Calculated properties

## GaIn2AlN4 in I-4
GGA-PBEsol results
volume: 13 Å³/atom